Computed values

CuPdBrCl3 (space group Pbam); HSE06 hybrid DFT; calculated min. direct gap: 2.44 eV
Ba16GeO17 (space group P21/m); HSE06 hybrid DFT; calculated min. direct gap: 1.45 eV; calculated band gap in the presence of spin-orbit coupling: 1.45 eV